Calculated properties

InAlGa2O6 in Cm by PBE+D3(BJ) (remark: doubtful: it includes the strain energy of another functional's geometry) → mixing energy relative to InGa3O6 and InAl3O6 in the Cm structure 2.045 meV/atom